DFT results

Q: What does GGA-PBE give for orthorhombic GaAl2PAs2 (Imm2, orthorhombic)?
A: The calculated band gap is 1.48 eV.

Q: What does PBE+D3 give for tetragonal Al3PAs2 (I-4m2, tetragonal)?
A: The calculated band gap is 1.50 eV.

Task: estimate the DFT-LDA result for a two-dimensional structure of tungsten disulfide (WS2) (parallel-stacked bilayer, S on top of W).
Answer: calculated band gap 1.31 eV

Q: What does GGA-PBE give for LiAgGa2O4 (P3m1) (2 + 2 superlattice)?
A: The calculated band gap is 0.00 eV.

Task: estimate the GGA-PBE result for a two-dimensional structure of MnBi2Te4.
Answer: calculated band gap 0.59 eV

Q: What does rSCAN give for tetragonal In4P2SbAs (P-4m2, tetragonal) (2/2 superlattice)?
A: The calculated band gap is 0.00 eV.

Q: What does HSE06@PBE give for a two-dimensional structure of gallium selenide (GaSe)?
A: The calculated band gap is 2.86 eV.

Task: estimate the TPSS result for orthorhombic ScNbSi2 (Pmn21, orthorhombic).
Answer: calculated band gap 0.00 eV

Task: estimate the GGA-PBE result for gallium nitride (GaN).
Answer: calculated band gap 1.71 eV
Experimentally, GaN (P63mc) has a band gap of 3.3 eV (298 K).

Q: What does HSEsol give for a two-dimensional structure of tin disulfide (SnS2) (double layer, interlayer rotation 180°, S–S eclipsed across the interface)?
A: The calculated band gap is 2.21 eV.

Task: estimate the HSE result for a sheet of InSe (two layers, parallel, Se over In).
Answer: calculated band gap 1.80 eV

Task: estimate the GGA-PBE result for NbWMo6 (Pmmm) (1 + 1 superlattice).
Answer: calculated band gap 0.00 eV

Task: estimate the PW91 result for tetragonal TiNbRu4Al2 (P4/mmm, tetragonal) (1/1 superlattice).
Answer: calculated band gap 0.00 eV

Q: What does GGA-PBE give for Pb2Sn2S2TeSe (Pmm2) (1 + 1 superlattice)?
A: The calculated band gap is 0.00 eV.

Q: What does HSEsol give for anatase hafnium oxide?
A: The calculated band gap is 6.00 eV.
Measurements on HfO2 (phase not stated) find a band gap of 5.8 eV (approximate).

Task: estimate the DFT-LDA result for a two-dimensional structure of NiClBr (bilayer, 180° twist, Cl on top of Br) (remark: doubtful: the gap is so narrow that the bands may be crossed or inverted).
Answer: calculated band gap 0.03 eV

Task: estimate the r2SCAN+rVV10 result for orthorhombic HfTiSiGe (Pmmm, orthorhombic) (1/1 superlattice).
Answer: calculated band gap 0.00 eV

Q: What does GGA-PBE give for monoclinic Ga3AlP2SbAs (Cm, monoclinic) (1/1 superlattice)?
A: The calculated band gap is 0.42 eV.

Q: What does mBJ give for tetragonal lead titanate (P4mm, tetragonal)?
A: The calculated band gap is 2.57 eV.

Task: estimate the GW (G0W0@PBE) result for tetragonal perovskite barium titanate (remark: doubtful: the step to a band edge, which was taken from another method's bands, may not hold here).
Answer: calculated band gap 3.32 eV
Experimentally, BaTiO3 (P4mm) has a band gap of 3.3 eV (perovskite, approximate).

Q: What does GFN1-xTB (tight binding) give for diamond-cubic Ge (Fd-3m)?
A: The calculated band gap is 0.00 eV.

Q: What does vdW-DF2 give for a two-dimensional structure of yttrium monochloride (YCl)?
A: The calculated band gap is 0.00 eV.

Q: What does PBE0 give for hexagonal CsTaS3 (P63mc, hexagonal)?
A: The calculated band gap is 1.97 eV.

Q: What does GGA-PBEsol give for a two-dimensional structure of CdSiSeTe2 (double layer, interlayer rotation 180°, Te–Te eclipsed across the interface)?
A: The calculated band gap is 0.00 eV.